[r2SCAN] orthorhombic CsPdPu2S4 (Cmcm): D(EF) = 0.55 per eV per atom